{"formula": "ZrVSbO7", "sg": "P-1", "xc": "r2SCAN+rVV10", "energy of formation [eV/atom]": -2.60}
{"formula": "CrGa3Te6", "sg": "P-31m, trigonal", "xc": "HSE06+D3", "volume [Å³/atom]": 28.4}
{"formula": "Fe2Li3O5", "sg": "Cm, monoclinic", "xc": "r2SCAN+U", "bulk modulus [GPa]": 124}
{"formula": "ScRhIr5SnB", "sg": "Imm2", "xc": "r²SCAN", "energy of formation [eV/atom]": -0.51}
{"formula": "Cs6Ba2CaI12", "sg": "R-3", "case": "(11-20) surface", "xc": "r²SCAN", "ionization energy [eV]": 5.46}
{"formula": "VCuF4", "sg": "P-1, triclinic", "xc": "r2SCAN+U", "largest atomic moment [μB]": 1.54, "magnetisation [T]": 0.26, "lead of parallel spins over the best other order [meV per magnetic atom]": -14}
{"formula": "MgCoGe", "sg": "P4/nmm", "xc": "r²SCAN", "remark": "the magnetic order is undecided", "net moment [μB/atom]": 0.00}
{"formula": "Ga2ZnSrS5", "sg": "P2_1, monoclinic", "xc": "r²SCAN", "computed band gap [eV]": 3.06}
{"formula": "Ni4Nb4TaP4", "sg": "I4/m, tetragonal", "xc": "r²SCAN", "bulk modulus [GPa]": 231}
{"formula": "PtMoTe4", "sg": "P-1", "xc": "r2SCAN+rVV10", "energy of formation [eV/atom]": -0.33}
{"formula": "VNiSb", "sg": "P63/mmc", "xc": "r²SCAN", "density [g/cm³]": 8.42, "energy above competing phases [meV/atom]": 74, "cohesive energy [eV/atom]": 4.14, "states at Fermi level [per eV per atom]": 0.91}
{"formula": "NbMg2N3", "sg": "I4/m, tetragonal", "xc": "r²SCAN", "density [g/cm³]": 3.22, "energy above competing phases [meV/atom]": 169, "cohesive energy [eV/atom]": 5.11}
{"formula": "BaB2C4", "sg": "C2, monoclinic", "case": "(001)-oriented surface", "xc": "r²SCAN", "surface energy [J/m2]": 0.91}
{"formula": "Al6Cr8Zr3ScC6", "sg": "Cm, monoclinic", "xc": "r²SCAN", "energy of formation [eV/atom]": -0.44}
{"formula": "W2In2O5", "sg": "Pbca, orthorhombic", "xc": "r²SCAN", "energy of formation [eV/atom]": -1.72}
{"formula": "NbLa3S5", "sg": "Pnma, orthorhombic", "xc": "r2SCAN+rVV10", "computed band gap [eV]": 0.00}
{"formula": "VSnYS5", "sg": "P2_1/m, monoclinic", "xc": "r2SCAN+rVV10", "energy of formation [eV/atom]": -1.29}
{"formula": "V3In2Sn5", "sg": "Pmc21", "xc": "r²SCAN", "density [g/cm³]": 7.29, "energy above competing phases [meV/atom]": 28, "cohesive energy [eV/atom]": 3.57, "states at Fermi level [per eV per atom]": 0.30}
{"formula": "Zr5B3", "sg": "R-3m, rhombohedral", "xc": "r²SCAN", "volume [Å³/atom]": 16.2}
{"formula": "Mn2Sr3Sb2Te2", "sg": "R-3m, rhombohedral", "xc": "r2SCAN+rVV10", "largest atomic moment [μB]": 4.27, "magnetisation [T]": 0.00, "lead of parallel spins over the best other order [meV per magnetic atom]": -208}
{"formula": "Ru5Co2", "sg": "P-3m1, trigonal", "xc": "r²SCAN", "largest atomic moment [μB]": 2.00, "size of the spin polarisation at Fermi level [%]": 28}
{"formula": "LiNbFeGa", "sg": "F-43m", "xc": "r²SCAN", "density [g/cm³]": 7.01, "energy above competing phases [meV/atom]": 126, "cohesive energy [eV/atom]": 4.02, "states at Fermi level [per eV per atom]": 0.21}
{"formula": "B2O2S", "sg": "R32", "xc": "r2SCAN+rVV10", "volume [Å³/atom]": 16.8}
{"formula": "Cr2Se2IBr", "sg": "Imm2", "case": "(101) surface", "xc": "r2SCAN+rVV10", "surface energy [J/m2]": 0.49}
{"formula": "3C-SiC", "sg": "F-43m", "case": "(110) surface", "xc": "r²SCAN", "ionization energy [eV]": 5.66, "experiment": "SiC (cubic, F-43m): ionisation energy = 7 eV (photoemission threshold)"}
{"formula": "MoWN4", "sg": "P2_12_12_1, orthorhombic", "xc": "r²SCAN", "energy of formation [eV/atom]": -0.24}
{"formula": "SrGePN3", "sg": "I-4, tetragonal", "xc": "r²SCAN", "net moment [μB/atom]": 0.00}
{"formula": "NiBaH4", "sg": "Cmcm, orthorhombic", "xc": "the RPA on the volume (on r2SCAN's orbitals)", "volume by the RPA [Å³ per atom]": 11.38}
{"formula": "TcLaO2N", "sg": "Pna2_1, orthorhombic", "xc": "HSE", "net moment [μB/atom]": 0.00}
{"formula": "ZnSrS2", "sg": "P4/mbm, tetragonal", "xc": "r²SCAN", "net moment [μB/atom]": 0.00}
{"formula": "TiNbNi2", "sg": "R3m", "xc": "r²SCAN", "net moment [μB/atom]": 0.12}
{"formula": "TcTi2O6", "sg": "Pnnm, orthorhombic", "xc": "HSE", "computed band gap [eV]": 2.45}